Simulation summary

BEEF-vdW gives orthorhombic V₄MoWNi₂ (Cmmm) (remark: doubtful: it includes the strain energy of another functional's geometry) an energy of mixing from V2MoNi and V2WNi in the P4/mmm structure of 0.370 meV/atom.
DFT-HSE06 gives tetragonal V₈MoW₃Ni₄ (I4/mmm) (remark: doubtful: the cell and its end members may not have kept one structure) an energy of mixing from V2MoNi and V2WNi in the P4/mmm structure of 0.915 meV/atom.